formula	symmetry	case	theory	remark	result
AuCuSi	F-43m	(110) surface, 6.1 Å film	vdW-DF3-opt1	-	DOS near E$_{F}$ (about ±0.2 eV) 0.412 states/eV per atom
V$_{3}$Mn$_{2}$Co	No. 123	-	r2SCAN	doubtful	DOS near E$_{F}$ (about ±0.2 eV) 0.504 states/eV per atom; spin polarization around the Fermi energy 54.07 %; maximum local spin moment 1.362 Bohr magnetons
Zr2O	Pnnm	(001) surface, 9.6 Å film	r2SCAN+D3(BJ)-ATM	-	DOS near E$_{F}$ (about ±0.2 eV) 0.730 states/eV per atom
Ta$_{3}$Mo$_{4}$	No. 166	(0001) surface, thickness t = 6.5 Å	SCAN+rVV10	-	DOS near E$_{F}$ (about ±0.2 eV) 1.310 states/eV per atom
BaAu$_{2}$GaAl	No. 119	-	SG4	-	DOS near E$_{F}$ (about ±0.2 eV) 0.563 states/eV per atom
W$_{2}$Mo$_{3}$	No. 139	(1 1 0) surface, thickness t = 8.9 Å	HSE06	-	DOS near E$_{F}$ (about ±0.2 eV) 0.575 states/eV per atom
Sc$_{5}$In$_{2}$Al	No. 139	-	LDA	-	DOS near E$_{F}$ (about ±0.2 eV) 1.259 states/eV per atom
CrPdP	-	(10-10) film, about 11 Å thick, with W for the outermost Cr	r2SCAN	-	DOS near E$_{F}$ (about ±0.2 eV) 0.504 states/eV per atom; spin polarization around the Fermi energy 15.43 %; maximum local spin moment 3.384 Bohr magnetons
Sc$_{2}$NiAl	-	(110) slab, ≈9 Å thick, Al → In substitution at the outermost Al sites	PBEsol	-	DOS near E$_{F}$ (about ±0.2 eV) 0.801 states/eV per atom
Mg$_{2}$Pd$_{3}$Sb	No. 164	(11$\bar{2}$0) surface, thickness t = 4.5 Å	r2SCAN	doubtful	DOS near E$_{F}$ (about ±0.2 eV) 0.333 states/eV per atom
FeSb$_{2}$O$_{6}$	-	(100) slab, approximately 9 Å thick	r2SCAN	-	DOS near E$_{F}$ (about ±0.2 eV) 0.215 states/eV per atom; spin polarization around the Fermi energy -53.58 %; maximum local spin moment 3.773 Bohr magnetons
SrRhAs	No. 198	(0 0 1) surface, thickness t = 9.7 Å	r2SCAN	-	DOS near E$_{F}$ (about ±0.2 eV) 0.462 states/eV per atom